Compound, Case, Theory, Remark, Result
amorphous In-Ga-Zn oxide (In:Ga:Zn = 2:1:1), "In atom (bonded to 4 O; to 5 O without the defect; 2.67 Å from the defect) at an O vacancy holding one H (charge -1; as H on metal; the missing O was bonded to 4 In; nearest metals In at 1.9 Å, In at 2.4 Å, In at 2.7 Å, In at 2.9 Å and In at 3.5 Å)", LAK on r2SCAN geometries, "such values missed their lab check, which had only other elements; a learned potential made the glass; it may ionize in a larger cell; metals trap two of the electrons, and in HSE06 such forms are almost never as stable as charge +1", C_Q(¹¹⁵In) -253 MHz
"dried amorphous SiO2, with strained, exposed Si and 1.4 free OH per nm²", "HfCl4 adsorbed on a full inhibitor layer of butanethiol (bound by BuSH → C4H9S* + H*; 0.7 per nm²), 1.45 nm² cell, gas at 10 Pa", transition-state theory on HSE06-D3(BJ)//r2SCAN+rVV10, not checked against measurements; one patch of a glass that a learned potential made; the slab has a lower form; with estimated vibrations, "log10 of the equilibrium fractional coverage of the molecular (non-dissociated) precursor state at 250 °C, ignoring its reactions -2.7"